Computed values

With rev-vdW-DF2, we obtain for orthorhombic ordered In0.5Al0.5P0.75Sb0.25 (Cmm2, no. 35) (Cmm2 ordering) a calculated E_gap of 0.35 eV.
Calculations on tetragonal CuN2RbTi (P-4m2, no. 115) (uniaxial strain ∥ [100]: +3%) with GW (G0W0@PBE) yield a calculated E_gap of 0.71 eV.
Calculations on orthorhombic O5TaW (Amm2, no. 38) (with the lattice vectors of RuWO5) with r²SCAN yield a calculated E_gap of 0.00 eV.
Calculations on orthorhombic ordered In0.2Ga0.4Al0.4P (Imm2, no. 44) with TPSS yield a calculated E_gap of 1.45 eV.
With HSE06@PBE, we obtain for WMo2S6 (Cm) a calculated E_gap of 1.30 eV.
With HSE, we obtain for tetragonal AlAs2Sc (P4/mmm, no. 123) a calculated E_gap of 0.00 eV.
With r²SCAN, we obtain for monoclinic CaCdMg2Se4 (Cm, no. 8) (+1% equibiaxial strain in (001)) a calculated E_gap of 2.45 eV.
With GGA-PBEsol, we obtain for trigonal NiPdSn2 (P-3m1, no. 164) a calculated E_gap of 0.00 eV.
In experiments on Si0.5Ge0.5 (alloy, amorphous), the optical gap is 1.43 eV (film, hydrogenated a-Si,Ge:H, about 50 at.% Ge, magnetron sputtered, Tauc plot). Calculations on orthorhombic ordered Si0.5Ge0.5 (Imm2, no. 44) (uniaxial strain ∥ [100]: +1.6%) with PBE+D2 yield a calculated E_gap of 0.29 eV.
Calculations on orthorhombic LiNa5S6 (Amm2, no. 38) (+0.8% equibiaxial strain in (010)) with WC yield a calculated E_gap of 0.46 eV.
Calculations on L10 FeNi (P4/mmm, no. 123) (pressurized to 10 GPa) with GGA-PBEsol yield a calculated E_gap of 0.00 eV.
Calculations on orthorhombic PdSiW (Pnma, no. 62) with GGA-PBE yield a calculated E_gap of 0.00 eV.
With DFT-LDA, we obtain for rhombohedral ordered Sc0.5In0.5N (R-3m, no. 166) a calculated E_gap of 0.90 eV.
Calculations on trigonal Mo2NbReS8 (P3m1, no. 156) (-3% equibiaxial strain in (0001)) with rev-vdW-DF2 yield a calculated E_gap of 0.00 eV.
Calculations on a sheet of GaS with rev-vdW-DF2 yield a calculated E_gap of 2.42 eV.
Calculations on a sheet of BiS4SbSn with r²SCAN yield a calculated E_gap of 0.86 eV.
With HSEsol, we obtain for orthorhombic ordered Sn1.5Ge1.5N4 (Imm2, no. 44) a calculated E_gap of 1.65 eV.
Calculations on Cu2InGaO4 (P-3m1) with HSE yield a calculated E_gap of 1.87 eV.
With HSE, we obtain for a sheet of As2S2Se a calculated E_gap of 2.93 eV.
Calculations on half-Heusler GePtTi (F-43m, no. 216) (+1% equibiaxial strain in (111)) with RPBE yield a calculated E_gap of 0.76 eV.
With GGA-PBE, we obtain for β-Ge3N4 (P6_3/m, no. 176) (+2% equibiaxial strain in (0001)) a calculated E_gap of 1.34 eV.
Experimentally, unstrained WO3 (P21/c) has a band gap of 2.7 eV. With HSE06@PBE, we obtain for WO3 (P4/nmm) (+1.6% biaxial strain in the (001) plane, other dimensions held) a calculated E_gap of 2.17 eV.
Calculations on Bi2IrAlO6 (P4/mmm) with LAK yield a calculated E_gap of 0.00 eV.
With HSE06@PBE, we obtain for cubic C7Sn (P-43m, no. 215) (with the lattice vectors of GeC7) a calculated E_gap of 2.27 eV.